DFT results

At the DFT-HSE06 level, the O–Sn complex (O<sub>i</sub>–Sn<sub>Si</sub>) in α-quartz silicon dioxide (charge +1, spin 1/2, about C1 symmetry, nucleus: O with 1 O at 1.32 Å and 1 Sn at 2.20 Å, part of the defect and with the most spin) shows an isotropic ¹⁷O hyperfine coupling a of -47.8 MHz, an axial ¹⁷O hyperfine coupling b (A∥ = a + 2b) of -101 MHz, a quadrupole coupling eQVzz/h of ¹⁷O of 15.0 MHz, a field-gradient asymmetry η of 0.84, a net spin on the atom (in its Voronoi cell) of 0.578 electrons and a net s spin on the atom (in its PAW sphere) of 0.010 electrons.